Relaxed structures from a DFT study of interstitial O near the interface of orthorhombic Hf0.5Zr0.5O2(100) on amorphous SiO2

They can include metastable forms and reference structures, such as a clean host or a free molecule. Learned potentials proposed many of the starting structures, and made any amorphous part.

A periodic cell (Hf25O175Si37Zr25, charge +2), relaxed in r2SCAN:
262
Lattice="11.3069 0 0 0.0483 11.343 0 0 0 25.8547" pbc="T T T"
O 9.715 8.006 0.036
O 11.214 10.291 0.036
O 6.739 1.114 0.147
O 2.908 6.023 0.063
O 9.32 1.909 0.27
O 0.39 6.815 0.319
O 4.95 7.691 0.263
O 7.29 8.876 0.325
O 2.482 10.952 0.334
O 4.892 4.166 0.386
Zr 2.414 1.865 0.982
Zr 9.132 4.141 0.967
Hf 1.133 5.024 1.024
Hf 3.61 9.375 1.13
Zr 11.323 8.637 1.211
Zr 4.658 5.88 1.303
Zr 6.852 10.754 1.273
Hf 10.471 0.635 1.436
Hf 5.917 2.814 1.351
Hf 8.251 7.414 1.435
O 8.807 10.771 1.749
O 4.26 1.621 1.773
O 10.946 3.715 1.835
O 6.609 6.217 1.861
O 1.907 8.469 1.855
O 7.686 3.345 2.433
O 5.342 10.099 2.407
O 0.947 1.101 2.46
O 2.034 3.407 2.465
O 3.13 5.595 2.577
O 8.908 5.626 2.6
O 9.936 7.949 2.577
O 6.486 1.056 2.744
O 4.182 7.919 2.689
O 11.049 10.26 2.689
O 0.694 6.159 2.934
O 5.275 4.091 2.982
O 7.512 8.666 3.015
O 3.028 10.731 2.989
O 9.793 1.649 3.103
Zr 4.618 0.535 3.638
Zr 0.258 2.87 3.643
Zr 2.437 7.349 3.642
Zr 7.071 5.137 3.666
Zr 9.282 9.718 3.741
Hf 7.957 1.836 4.032
Hf 3.432 4.101 4.006
Hf 10.308 6.328 4.038
Hf 5.674 8.604 3.989
Hf 1.271 10.905 3.988
O 3.509 2.012 4.451
O 10.343 4.265 4.527
O 5.829 6.547 4.477
O 1.255 8.816 4.485
O 8.095 11.122 4.531
O 0.518 1.297 5.037
O 5.075 10.358 5.041
O 7.3 3.576 5.065
O 2.775 5.826 5.094
O 9.578 8.115 5.077
O 1.689 3.572 5.241
O 8.479 5.851 5.235
O 6.183 1.316 5.338
O 3.948 8.1 5.28
O 10.733 10.404 5.278
O 4.689 4.264 5.712
O 0.213 6.55 5.717
O 6.963 8.83 5.706
O 2.502 11.102 5.702
O 9.179 2.035 5.76
Zr 2.321 1.821 6.301
Zr 9.11 4.102 6.321
Zr 4.588 6.358 6.296
Zr 0.079 8.653 6.289
Zr 6.859 10.915 6.311
Hf 10.373 0.653 6.626
Hf 8.131 7.443 6.614
Hf 3.665 9.699 6.632
Hf 5.858 2.899 6.677
Hf 1.37 5.147 6.663
O 6.44 6.246 7.118
O 1.933 8.587 7.136
O 4.147 1.753 7.203
O 10.957 3.997 7.175
O 8.689 10.851 7.181
O 0.837 1.145 7.607
O 7.627 3.45 7.733
O 3.145 5.678 7.688
O 9.902 7.973 7.659
O 5.418 10.252 7.696
O 11.044 10.236 7.841
O 8.789 5.707 7.861
O 4.287 7.999 7.88
O 6.534 1.175 7.997
O 1.999 3.411 7.954
O 0.757 6.285 8.347
O 9.77 1.772 8.433
O 5.239 3.979 8.43
O 7.52 8.58 8.357
O 3.072 10.839 8.38
Zr 6.946 5.24 8.933
Zr 2.51 7.443 8.888
Zr 9.226 9.763 8.904
Zr 4.754 0.656 8.997
Zr 0.181 2.909 8.972
Hf 10.222 6.442 9.199
Hf 1.227 10.859 9.155
Hf 5.701 8.727 9.312
Hf 7.936 1.949 9.371
Hf 3.429 4.054 9.367
O 5.699 6.638 9.696
O 1.219 8.791 9.666
O 10.322 4.384 9.847
O 3.536 1.991 10.009
O 8.288 11.293 9.994
O 0.63 1.24 10.125
O 2.731 5.841 10.266
O 9.614 8.179 10.253
O 5.115 10.474 10.329
O 7.301 3.722 10.428
O 8.419 5.999 10.419
O 10.722 10.406 10.379
O 3.886 8.226 10.553
O 6.191 1.47 10.656
O 1.608 3.56 10.655
O 0.033 6.586 11.032
O 7.024 8.976 10.971
O 4.665 4.323 11.071
O 2.262 10.872 11.109
O 9.166 2.227 11.162
Zr 2.178 1.579 11.542
Zr 9.038 4.301 11.523
Zr 4.456 6.423 11.469
Zr 0.139 8.706 11.462
Hf 10.003 0.439 11.687
Zr 6.757 10.994 11.728
Hf 8.253 7.575 11.841
Hf 1.228 5.275 11.87
Hf 5.895 3.066 12.14
O 6.395 6.413 12.17
O 1.886 8.29 12.281
Hf 3.435 9.586 12.253
O 10.861 4.013 12.545
O 0.267 1.492 12.629
O 8.485 11.137 12.633
O 3.006 5.825 12.851
O 9.898 8.199 12.896
O 3.481 0.959 12.979
O 8.781 5.838 13.019
O 10.984 10.338 12.965
O 6.097 1.294 13.172
O 7.432 3.847 13.247
O 4.625 7.789 13.18
O 5.202 10.408 13.161
O 1.869 3.28 13.312
Si 0.254 2.876 13.445
O 7.294 8.346 13.534
O 4.499 3.403 13.6
Si 6.11 7.284 13.58
Si 4.808 0.534 13.833
O 0.798 5.901 13.788
Si 10.346 9.283 14.042
O 2.686 9.869 14.114
Si 7.808 5.184 14.17
Si 2.283 6.134 14.345
Si 3.135 3.5 14.429
O 6.498 6.083 14.637
O 0.326 8.705 14.816
O 10.957 2.658 14.879
O 2.869 4.889 15.201
O 2.574 7.459 15.194
Si 1.897 8.931 15.158
O 9.224 9.576 15.166
O 4.761 0.725 15.455
O 2.81 2.337 15.517
O 8.678 4.971 15.504
O 0.264 0.239 15.948
Si 10.943 1.703 16.184
Si 4.064 1.861 16.422
O 9.523 7.305 16.481
O 9.378 1.496 16.555
O 4.931 3.244 16.586
Si 9.248 8.895 16.654
O 1.836 9.587 16.654
Si 9.405 5.718 16.755
O 10.786 4.924 17.05
Si 0.559 10.469 17.119
O 7.393 3.118 17.19
O 0.424 2.52 17.333
O 10.516 9.594 17.413
O 7.83 9.134 17.453
Si 5.981 3.662 17.745
Si 8.533 2.157 17.761
O 3.7 1.397 17.939
Si 10.966 3.708 18.125
O 6.106 5.222 18.187
O 8.654 5.489 18.155
O 0.885 11.314 18.467
O 7.775 0.995 18.603
O 9.582 3.012 18.655
Si 7.093 8.842 18.89
O 5.575 2.822 19.069
Si 7.379 5.782 19.071
O 5.471 8.866 19.144
O 7.484 7.359 19.341
Si 4.312 1.87 19.389
O 0.484 4.194 19.396
O 9.817 0.06 19.642
O 1.088 6.813 19.635
Si 8.168 0.122 19.884
O 7.639 9.983 19.918
O 1.606 9.494 20.032
Si 0.727 10.808 19.977
O 4.834 0.563 20.174
O 10.458 10.273 20.263
O 3.346 2.657 20.441
Si 0.981 5.353 20.362
O 7.454 5.008 20.487
O 3.357 7.797 20.477
Si 1.764 7.989 20.535
Si 4.793 8.504 20.595
O 2.45 5.031 20.914
O 0.97 0.54 21.123
O 8.002 0.909 21.247
O 4.969 4.593 21.166
Si 3.52 3.966 21.421
O 5.682 7.438 21.419
O 4.727 9.781 21.586
Si 4.653 0.033 21.7
Si 6.484 4.578 21.71
O 0.051 5.506 21.684
O 0.986 7.941 21.968
O 6.86 3.098 22.206
O 3.268 0.486 22.347
Si 7.158 1.548 22.449
Si 1.699 0.714 22.558
O 5.825 0.657 22.627
Si 0.414 6.644 22.784
O 3.387 3.738 23.036
O 6.527 5.612 22.971
Si 5.644 6.975 22.963
O 1.413 2.181 23.175
O 4.154 6.774 23.576
O 10.414 6.83 23.703
O 1.238 10.965 23.656
O 8.097 1.457 23.767
O 1.649 6.269 23.751
O 6.324 8.157 23.853
Si 2.525 2.917 24.137
Si 2.868 6.966 24.567
O 3.357 1.813 24.975
O 2.678 8.469 25.16
Si 1.151 11.129 25.249
Si 7.941 1.95 25.273
Si 10.224 6.471 25.279
Si 5.926 8.69 25.304
O 1.883 3.627 25.511
O 7.455 3.45 25.65
O 10.726 4.836 25.55
O 5.238 10.123 25.636
O 0.613 1.254 25.782
O 8.678 5.922 25.837

A periodic cell (Hf25O175Si37Zr25, charge +2), relaxed in r2SCAN:
262
Lattice="11.3069 0 0 0.0483 11.343 0 0 0 25.8547" pbc="T T T"
O 9.69 7.986 0.011
O 11.192 10.258 0.036
O 2.862 5.983 0.142
O 6.734 1.058 0.152
O 4.923 7.645 0.23
O 7.25 8.83 0.235
O 9.305 1.888 0.291
O 0.342 6.776 0.32
O 4.865 4.12 0.396
O 2.456 10.922 0.377
Zr 2.405 1.84 0.982
Zr 9.1 4.119 0.956
Hf 1.075 4.97 0.989
Zr 11.304 8.603 1.204
Hf 3.588 9.352 1.153
Zr 4.65 5.842 1.306
Zr 6.842 10.69 1.27
Hf 10.459 0.609 1.438
Hf 5.904 2.774 1.357
Hf 8.221 7.399 1.402
O 8.802 10.732 1.73
O 4.245 1.587 1.774
O 10.91 3.679 1.827
O 6.596 6.191 1.853
O 1.881 8.437 1.87
O 7.683 3.314 2.432
O 2.017 3.405 2.445
O 5.323 10.079 2.41
O 0.942 1.081 2.461
O 3.185 5.579 2.644
O 8.893 5.607 2.579
O 9.909 7.923 2.559
O 6.48 1.021 2.738
O 4.169 7.906 2.68
O 11.041 10.231 2.687
O 0.694 6.121 2.925
O 5.282 4.037 2.991
O 7.483 8.675 2.959
O 3.018 10.696 3.001
O 9.787 1.609 3.11
Zr 4.615 0.51 3.637
Zr 0.252 2.847 3.635
Zr 2.43 7.317 3.64
Zr 7.064 5.109 3.659
Zr 9.273 9.694 3.729
Hf 7.949 1.81 4.025
Hf 3.429 4.075 4.02
Hf 10.302 6.3 4.02
Hf 5.662 8.582 3.982
Hf 1.26 10.88 3.988
O 3.493 1.982 4.445
O 10.33 4.237 4.513
O 5.827 6.526 4.468
O 1.247 8.79 4.488
O 8.086 11.096 4.521
O 0.51 1.277 5.037
O 5.067 10.333 5.039
O 7.295 3.552 5.064
O 2.759 5.805 5.119
O 9.572 8.091 5.059
O 1.681 3.55 5.234
O 8.474 5.827 5.222
O 6.174 1.292 5.328
O 3.945 8.075 5.273
O 10.723 10.381 5.271
O 4.686 4.243 5.711
O 0.195 6.521 5.709
O 6.967 8.807 5.683
O 2.488 11.077 5.704
O 9.169 2.01 5.757
Zr 2.314 1.799 6.297
Zr 9.108 4.079 6.31
Zr 4.582 6.337 6.294
Zr 0.075 8.629 6.278
Zr 6.857 10.892 6.3
Hf 10.37 0.632 6.619
Hf 8.129 7.42 6.6
Hf 3.658 9.678 6.625
Hf 5.861 2.876 6.671
Hf 1.366 5.129 6.661
O 6.439 6.226 7.108
O 1.93 8.558 7.128
O 4.144 1.732 7.191
O 10.953 3.972 7.166
O 8.687 10.829 7.169
O 0.835 1.125 7.609
O 9.897 7.953 7.648
O 7.629 3.43 7.729
O 3.149 5.653 7.695
O 5.415 10.231 7.683
O 8.789 5.687 7.85
O 11.044 10.215 7.833
O 1.997 3.391 7.943
O 4.285 7.979 7.872
O 6.533 1.156 7.982
O 0.757 6.267 8.341
O 7.518 8.561 8.34
O 9.77 1.75 8.426
O 5.243 3.958 8.421
O 3.069 10.816 8.373
Zr 6.949 5.221 8.923
Zr 2.51 7.427 8.883
Zr 9.223 9.746 8.893
Zr 4.753 0.638 8.983
Zr 0.181 2.89 8.963
Hf 1.223 10.844 9.149
Hf 10.219 6.428 9.188
Hf 5.703 8.71 9.299
Hf 7.936 1.932 9.358
Hf 3.43 4.041 9.353
O 5.702 6.619 9.686
O 1.222 8.778 9.658
O 10.324 4.369 9.836
O 3.531 1.973 9.989
O 8.277 11.276 9.97
O 0.618 1.222 10.132
O 9.617 8.165 10.244
O 2.733 5.825 10.262
O 5.124 10.457 10.31
O 7.307 3.709 10.424
O 8.422 5.986 10.408
O 10.719 10.39 10.369
O 3.891 8.206 10.544
O 6.191 1.458 10.64
O 1.607 3.547 10.637
O 0.028 6.57 11.025
O 7.03 8.958 10.957
O 4.671 4.304 11.056
O 2.268 10.86 11.105
O 9.172 2.214 11.15
Zr 2.187 1.569 11.528
Zr 9.049 4.288 11.511
Zr 4.468 6.404 11.457
Zr 0.143 8.691 11.453
Hf 10.029 0.436 11.676
Zr 6.772 10.98 11.703
Hf 8.263 7.566 11.834
Hf 1.237 5.266 11.855
Hf 5.916 3.056 12.126
O 6.406 6.4 12.161
Hf 3.433 9.56 12.24
O 1.881 8.272 12.277
O 10.871 4.002 12.541
O 0.28 1.49 12.644
O 8.503 11.122 12.605
O 3.013 5.816 12.838
O 9.902 8.206 12.899
O 3.501 0.977 12.958
O 8.796 5.833 13.004
O 11.009 10.341 12.951
O 5.206 10.395 13.124
O 6.115 1.281 13.156
O 7.457 3.836 13.243
O 4.633 7.771 13.172
O 1.901 3.288 13.278
Si 0.288 2.883 13.441
O 7.302 8.335 13.529
O 4.536 3.421 13.585
Si 6.12 7.271 13.57
Si 4.821 0.517 13.802
O 0.805 5.888 13.779
Si 10.358 9.3 14.03
O 2.71 9.872 14.107
Si 7.827 5.181 14.157
Si 2.291 6.128 14.328
Si 3.166 3.511 14.397
O 6.513 6.07 14.628
O 0.336 8.732 14.82
O 11.064 2.698 14.909
Si 1.916 8.929 15.137
O 2.888 4.889 15.186
O 2.58 7.452 15.177
O 9.248 9.641 15.158
O 4.769 0.685 15.426
O 2.848 2.344 15.48
O 8.71 4.997 15.491
O 0.385 0.3 16.027
Si 11.059 1.768 16.227
Si 4.099 1.846 16.374
O 9.558 7.37 16.429
O 5.03 3.187 16.524
O 9.502 1.573 16.614
Si 9.262 8.953 16.643
Si 9.424 5.787 16.723
O 1.869 9.553 16.653
O 10.81 5.009 17.052
Si 0.623 10.458 17.126
O 7.479 3.129 17.273
O 0.528 2.603 17.375
O 10.531 9.659 17.413
O 7.848 9.168 17.452
Si 6.021 3.639 17.722
Si 8.657 2.207 17.835
O 3.677 1.415 17.885
Si 11.06 3.815 18.129
O 6.091 5.216 18.115
O 8.639 5.628 18.11
O 1.026 11.176 18.546
O 7.986 1.001 18.668
O 9.695 3.12 18.701
Si 7.099 8.95 18.903
O 5.551 2.817 19.034
Si 7.33 5.849 18.993
O 5.473 9.112 19.165
Si 4.268 1.887 19.338
O 0.65 4.341 19.341
O 7.3 7.417 19.331
O 1.366 6.914 19.679
O 10.018 0.033 19.936
O 7.787 10.015 19.914
Si 0.286 11.058 19.95
Si 8.408 0.131 19.95
O 4.758 0.583 20.135
O 0.402 9.321 20.16
O 10.494 8.649 20.299
O 3.286 2.669 20.39
O 7.453 5.067 20.394
Si 1.163 5.437 20.364
O 3.047 8.902 20.366
Si 1.643 8.179 20.618
Si 4.692 8.871 20.581
O 2.614 5.099 20.946
O 0.99 0.354 21.178
O 5.071 4.368 21.223
O 8.037 0.935 21.273
O 5.083 7.488 21.328
Si 3.564 3.906 21.438
O 0.157 5.587 21.625
Si 4.725 0.212 21.713
Si 6.582 4.644 21.681
O 5.085 9.98 21.691
O 1.165 7.951 22.131
O 7.238 3.302 22.277
O 3.286 0.453 22.356
Si 7.27 1.707 22.436
Si 1.721 0.637 22.595
O 5.779 1.094 22.553
O 6.494 5.834 22.783
Si 0.45 6.629 22.83
Si 5.433 7.054 22.861
O 3.353 3.673 23.034
O 1.385 2.113 23.159
O 4.068 6.671 23.632
O 10.406 6.802 23.68
O 6.113 8.254 23.73
O 1.272 10.892 23.69
O 8.117 1.425 23.787
O 1.602 6.17 23.846
Si 2.489 2.857 24.137
Si 2.814 6.913 24.646
O 3.312 1.748 24.969
O 2.62 8.433 25.183
Si 7.929 1.908 25.29
Si 10.188 6.445 25.266
Si 5.852 8.676 25.253
Si 1.144 11.089 25.276
O 1.851 3.585 25.493
O 10.684 4.801 25.526
O 7.425 3.406 25.652
O 5.183 10.1 25.655
O 0.594 1.218 25.782
O 8.642 5.901 25.81

A periodic cell (Hf25O175Si37Zr25), relaxed in r2SCAN:
262
Lattice="11.3069 0 0 0.0483 11.343 0 0 0 25.8547" pbc="T T T"
O 8.579 5.876 0.012
O 9.63 7.977 0.026
O 11.162 10.267 0.017
O 6.696 1.053 0.152
O 2.796 6.006 0.24
O 9.264 1.863 0.277
O 0.27 6.752 0.346
O 4.885 7.658 0.275
O 7.214 8.823 0.276
O 4.818 4.091 0.427
O 2.416 10.924 0.383
Zr 2.403 1.847 0.937
Zr 9.071 4.09 0.978
Hf 1.034 4.946 0.964
Hf 3.519 9.311 1.108
Zr 11.272 8.606 1.177
Zr 4.616 5.828 1.308
Zr 6.818 10.691 1.278
Hf 10.446 0.61 1.44
Hf 5.883 2.765 1.376
Hf 8.199 7.394 1.434
O 8.783 10.723 1.738
O 4.23 1.563 1.763
O 10.883 3.643 1.844
O 6.562 6.183 1.879
O 1.826 8.425 1.9
O 2.016 3.42 2.437
O 5.32 10.073 2.424
O 0.935 1.086 2.465
O 7.676 3.3 2.451
O 8.876 5.599 2.607
O 9.912 7.915 2.57
O 6.468 1.016 2.749
O 3.244 5.585 2.724
O 4.133 7.928 2.69
O 11.031 10.232 2.678
O 0.701 6.081 2.947
O 5.287 3.989 3.027
O 7.481 8.658 2.992
O 3.004 10.695 3.018
O 9.776 1.594 3.122
Zr 4.59 0.493 3.623
Zr 0.265 2.843 3.63
Zr 2.41 7.316 3.643
Zr 7.049 5.103 3.673
Zr 9.273 9.69 3.73
Hf 7.941 1.803 4.035
Hf 3.431 4.068 4.047
Hf 10.305 6.291 4.025
Hf 5.641 8.584 3.979
Hf 1.249 10.88 3.983
O 3.486 1.97 4.454
O 10.331 4.227 4.524
O 5.821 6.524 4.482
O 1.237 8.794 4.5
O 8.08 11.088 4.524
O 0.51 1.278 5.045
O 5.064 10.337 5.047
O 7.299 3.551 5.083
O 9.575 8.089 5.067
O 1.684 3.546 5.247
O 2.755 5.809 5.158
O 8.476 5.822 5.232
O 6.186 1.291 5.346
O 3.947 8.077 5.276
O 10.714 10.384 5.268
O 4.69 4.241 5.729
O 0.192 6.515 5.721
O 6.958 8.804 5.69
O 2.478 11.073 5.715
O 9.168 2.007 5.766
Zr 2.325 1.794 6.3
Zr 9.12 4.08 6.311
Zr 4.592 6.346 6.299
Zr 0.09 8.631 6.279
Zr 6.865 10.886 6.301
Hf 10.379 0.635 6.618
Hf 8.137 7.425 6.599
Hf 3.666 9.679 6.624
Hf 5.875 2.877 6.682
Hf 1.38 5.134 6.674
O 6.452 6.217 7.112
O 1.953 8.541 7.116
O 4.154 1.733 7.195
O 10.964 3.974 7.174
O 8.697 10.832 7.169
O 0.844 1.133 7.619
O 9.913 7.954 7.648
O 7.647 3.432 7.741
O 3.173 5.65 7.718
O 5.427 10.235 7.689
O 11.061 10.222 7.818
O 8.804 5.691 7.856
O 4.312 7.98 7.864
O 6.544 1.164 7.995
O 2.009 3.398 7.955
O 0.779 6.269 8.349
O 7.54 8.56 8.329
O 9.786 1.758 8.43
O 5.263 3.955 8.437
O 3.085 10.825 8.371
Zr 6.973 5.227 8.93
Zr 2.542 7.434 8.883
Zr 9.239 9.746 8.891
Zr 4.768 0.643 8.989
Zr 0.192 2.904 8.97
Hf 1.235 10.864 9.139
Hf 10.238 6.433 9.189
Hf 5.735 8.718 9.302
Hf 7.954 1.944 9.366
Hf 3.446 4.056 9.362
O 1.255 8.799 9.615
O 5.731 6.621 9.683
O 10.332 4.372 9.836
O 3.543 1.984 9.982
O 8.298 11.292 9.955
O 0.624 1.237 10.145
O 9.656 8.171 10.235
O 2.761 5.841 10.28
O 10.741 10.399 10.341
O 5.154 10.464 10.308
O 7.329 3.721 10.438
O 8.451 6.002 10.422
O 3.935 8.21 10.518
O 6.212 1.468 10.651
O 1.629 3.567 10.654
O 7.081 8.976 10.934
O 0.061 6.565 11.016
O 4.693 4.313 11.066
O 2.294 10.88 11.095
O 9.201 2.229 11.155
Zr 0.225 8.689 11.415
Zr 2.208 1.588 11.532
Zr 9.073 4.307 11.522
Zr 4.506 6.421 11.46
Hf 10.084 0.452 11.656
Zr 6.822 10.984 11.697
Hf 1.282 5.297 11.887
Hf 8.319 7.6 11.853
Hf 5.934 3.065 12.139
O 6.449 6.436 12.152
O 1.928 8.269 12.249
Hf 3.461 9.56 12.222
O 10.896 4.037 12.56
O 8.566 11.118 12.581
O 0.31 1.525 12.655
O 3.56 1.036 12.927
O 3.074 5.833 12.861
O 10.004 8.223 12.882
O 11.134 10.367 12.884
O 8.826 5.856 13.021
O 4.68 7.81 13.15
O 5.251 10.421 13.087
O 6.166 1.299 13.175
O 7.476 3.863 13.243
O 1.918 3.33 13.301
Si 0.307 2.913 13.463
O 7.365 8.353 13.531
O 4.566 3.452 13.606
Si 6.167 7.315 13.559
Si 4.856 0.528 13.784
O 0.863 5.933 13.8
Si 10.517 9.332 13.971
O 2.833 9.933 14.092
Si 7.834 5.21 14.159
Si 2.35 6.176 14.345
Si 3.193 3.548 14.413
O 6.516 6.096 14.615
O 0.477 8.784 14.798
O 11.051 2.711 14.918
Si 2.053 9.008 15.137
O 9.414 9.707 15.08
O 2.924 4.925 15.21
O 2.678 7.506 15.181
O 4.777 0.688 15.405
O 2.855 2.362 15.472
O 8.691 5.012 15.509
O 0.447 0.362 16.056
Si 11.055 1.796 16.255
O 9.551 7.391 16.339
Si 4.101 1.837 16.358
O 5.026 3.18 16.513
Si 9.52 8.993 16.534
O 9.499 1.57 16.646
O 2.054 9.69 16.63
Si 9.374 5.833 16.738
O 10.739 5.056 17.13
Si 0.784 10.535 17.164
O 7.473 3.172 17.256
O 10.806 9.554 17.325
O 0.494 2.67 17.39
O 6.925 9.307 17.389
O 8.365 9.58 17.557
Si 6.004 3.639 17.716
Si 8.613 2.209 17.843
O 3.681 1.39 17.862
O 6.023 5.218 18.105
O 8.542 5.785 18.106
Si 11 3.838 18.178
O 0.981 11.264 18.599
O 7.857 1.05 18.66
O 9.629 3.135 18.721
O 5.539 2.803 19.02
Si 7.215 5.925 18.986
Si 6.647 9.004 19.013
Si 4.247 1.877 19.322
O 7.063 7.484 19.324
O 0.571 4.33 19.409
O 5.067 9.075 19.355
O 1.087 6.924 19.788
O 9.898 11.261 19.794
Si 8.263 0.101 19.901
O 7.454 10.071 19.927
Si 0.147 10.95 19.962
O 4.723 0.582 20.147
O 0.257 9.37 20.176
O 3.248 2.702 20.317
O 7.383 5.142 20.387
Si 1.071 5.437 20.435
O 2.785 8.808 20.632
Si 1.269 8.259 20.693
Si 4.383 8.826 20.807
O 2.575 5.138 20.904
O 0.693 0.453 21.196
O 5.011 4.388 21.189
O 7.965 0.9 21.262
Si 3.5 3.924 21.39
O 4.94 7.465 21.475
Si 4.58 0.24 21.731
Si 6.519 4.646 21.659
O 0.133 5.445 21.756
O 4.831 9.993 21.84
O 3.11 0.599 22.23
O 7.168 3.279 22.199
O 0.803 7.944 22.206
Si 7.183 1.685 22.405
Si 1.539 0.707 22.537
O 5.682 1.089 22.557
O 6.432 5.783 22.816
Si 0.334 6.565 22.911
O 3.277 3.653 22.979
Si 5.361 6.99 22.965
O 1.243 2.172 23.165
O 10.269 6.683 23.73
O 1.222 10.938 23.671
O 8.033 1.442 23.768
O 4.04 6.586 23.787
O 6.089 8.198 23.785
O 1.541 6.208 23.909
Si 2.414 2.854 24.104
Si 2.748 6.928 24.736
O 3.223 1.722 24.914
O 2.592 8.468 25.197
Si 7.884 1.902 25.281
Si 10.113 6.413 25.324
Si 5.824 8.672 25.289
Si 1.119 11.104 25.26
O 1.829 3.594 25.477
O 10.627 4.766 25.557
O 7.39 3.399 25.667
O 5.163 10.104 25.659
O 0.561 1.226 25.793
